| crystal | space group | case | method | result |
|---|---|---|---|---|
| cerium hafnium oxide CeHf7O16 | P1, #1 | (010)-oriented surface, a half layer of O termination above O and 2 O and, on the other side, a half layer of O termination above 2 O | DFT (r2SCAN) | mean surface excess energy per unit area 1.27 J m-2; average isotropic surface stress (positive = tensile) 3.6 N/m |
| cubic SrVO3(100) | Pm-3m, #221 | SrO termination above VO2 and, on the other side, VO2 termination above SrO | DFT (r2SCAN) | mean surface excess energy per unit area 1.26 J m-2; average isotropic surface stress (positive = tensile) 2.9 N/m |
| Bi4Sb3Te(100) | Pm, #6 | SbTe0.5 (out of SbTe) termination above Bi and, on the other side, 0.5 Te (out of SbTe) termination above 2 Bi | r²SCAN+rVV10 | mean surface excess energy per unit area 0.42 J m-2; average isotropic surface stress (positive = tensile) 1.0 N/m |
| manganese boride Mn5B6 | Cmmm, #65 | (010)-oriented surface, Mn termination above B and B | DFT (r2SCAN) | mean surface excess energy per unit area 2.32 J m-2; average isotropic surface stress (positive = tensile) 0.2 N/m |
| Ge3SbSe6(001) | P21/m, #11 | a half layer of Se termination above Se and Ge | r²SCAN+rVV10 | mean surface excess energy per unit area 0.23 J m-2; average isotropic surface stress (positive = tensile) -0.2 N/m |
| AgAlTeSe(110) | Cc, #9 | Se termination above Al and, on the other side, Ag termination above Te and Ag | r²SCAN+rVV10 | mean surface excess energy per unit area 0.48 J m-2; average isotropic surface stress (positive = tensile) 0.1 N/m |
| Sc5Ti3N8 | R-3m | (0001) surface, ending in half a plane of Sc over 4 N | DFT (r2SCAN) | mean surface excess energy per unit area 3.20 J m-2; average isotropic surface stress (positive = tensile) 0.6 N/m |
| zirconium sulfide Zr5S8 | R-3m, #166 | (0001)-oriented surface, Zr termination above 3 S and, on the other side, 3 S termination above S | DFT (r2SCAN) | mean surface excess energy per unit area 0.56 J m-2; average isotropic surface stress (positive = tensile) -0.6 N/m |
| Hf2Pd2InBi | I-42d | (101) surface, ending in HfBi over Pd and HfIn and, on the other side, ending in Pd over HfBi, Pd and HfIn | DFT (r2SCAN) | mean surface excess energy per unit area 1.51 J m-2; average isotropic surface stress (positive = tensile) 1.4 N/m |
| SrCaCuGeSi2(010) | Fmmm, #69 | 0.5 Sr (out of SrCa) termination above CuGeSi2 and, on the other side, Sr0.5Ca (out of SrCa) termination above CuGeSi2 | DFT (r2SCAN) | mean surface excess energy per unit area 1.17 J m-2; average isotropic surface stress (positive = tensile) 0.3 N/m |
| silver magnesium nickel fluoride AgMgNiF6 | C2/c, #15 | (001)-oriented surface, 3 F termination above MgNi and, on the other side, Ag termination above 3 F | r²SCAN+U | mean surface excess energy per unit area 0.72 J m-2; E − E_VBM of occupied surface states 0.38 eV; average isotropic surface stress (positive = tensile) -0.7 N/m |
| chalcopyrite ZnGeP2 | I-42d | (101) surface, ending in P over Zn, P and Ge and, on the other side, ending in Zn over P and Ge | DFT (r2SCAN) | mean surface excess energy per unit area 1.15 J m-2; average isotropic surface stress (positive = tensile) 1.7 N/m |
| tetrapalladium sulfide(101) | P-421c, #114 | Pd termination above 2 S and, on the other side, Pd termination above Pd and 2 Pd | DFT (r2SCAN) | mean surface excess energy per unit area 1.31 J m-2; average isotropic surface stress (positive = tensile) 1.4 N/m |
| lithium cerium germanide Li4Ce3Ge4 | Immm, #71 | (001)-oriented surface, 2 Li termination above Ge and, on the other side, Ce termination above CeGe2 | DFT (r2SCAN) | mean surface excess energy per unit area 1.13 J m-2; average isotropic surface stress (positive = tensile) 0.3 N/m |
| neodymium cobalt silicide NdCoSi3 | I4mm, #107 | (001)-oriented surface, Nd termination above Si and, on the other side, Co termination above 2 Si | DFT (r2SCAN) | mean surface excess energy per unit area 1.81 J m-2; average isotropic surface stress (positive = tensile) 0.5 N/m |
| iron(II) orthogermanate(110) | I41/a, #88 | a half layer of Fe2O4 termination above Ge | r²SCAN+U | mean surface excess energy per unit area 1.18 J m-2; E_CBM − E_SS (lowest unoccupied surface state) 0.13 eV; average isotropic surface stress (positive = tensile) 0.7 N/m |
| ordered Sr0.5Ca0.5F2(01-15) | R-3m, #166 | F termination above Ca and, on the other side, F termination above Sr | DFT (r2SCAN) | mean surface excess energy per unit area 0.59 J m-2; E − E_VBM of occupied surface states 0.29 eV; average isotropic surface stress (positive = tensile) 0.8 N/m |
| Ca-Cu compound CaCu5 | P6/mmm, #191 | (10-11)-oriented surface, a half layer of Cu termination above Cu and Cu and, on the other side, a half layer of Cu termination above CaCu2 | DFT (r2SCAN) | mean surface excess energy per unit area 1.42 J m-2; average isotropic surface stress (positive = tensile) 1.1 N/m |
| barium antimonide Ba3Sb4 | Fdd2, #43 | (130)-oriented surface, a half layer of Sb termination above a half layer of Sb, 2.5 Ba (out of 3 Ba) and Sb and, on the other side, 0.5 Ba (out of 3 Ba) termination above a half layer of Sb, a half layer of Sb and Sb | r²SCAN+rVV10 | mean surface excess energy per unit area 0.56 J m-2; E − E_VBM of occupied surface states 0.21 eV; E_CBM − E_SS (lowest unoccupied surface state) 0.21 eV; average isotropic surface stress (positive = tensile) 0.4 N/m |
| C3H12Li2N6O7S(100) | C2/c, #15 | H termination above O and, on the other side, H termination above HON | r²SCAN+rVV10 | mean surface excess energy per unit area 0.35 J m-2; E − E_VBM of occupied surface states 0.12 eV; average isotropic surface stress (positive = tensile) -0.1 N/m |
| Pt-Zn-Al compound Pt4Zn3Al | I4/mmm, #139 | (101)-oriented surface, a half layer of Zn termination above Pt, Zn, Pt and Zn and, on the other side, a half layer of Zn termination above Pt and Al | DFT (r2SCAN) | mean surface excess energy per unit area 1.81 J m-2; average isotropic surface stress (positive = tensile) 2.9 N/m |
| YAl2 | Fd-3m | (111) surface, ending in 3 Al over Y and, on the other side, ending in Y over Al | DFT (r2SCAN) | mean surface excess energy per unit area 1.39 J m-2; average isotropic surface stress (positive = tensile) 1.3 N/m |
| antiperovskite Ni3CdN(100) | - | NiCd termination above Ni2N and, on the other side, Ni2N termination above NiCd | DFT (r2SCAN) | mean surface excess energy per unit area 1.47 J m-2; average isotropic surface stress (positive = tensile) 4.2 N/m |
| Zr3Te4 | C2/m | (40-1) surface, ending in Te over Zr, Te and Zr and, on the other side, ending in Te over Te, Zr and Zr | r²SCAN+rVV10 | mean surface excess energy per unit area 0.83 J m-2; average isotropic surface stress (positive = tensile) 0.6 N/m |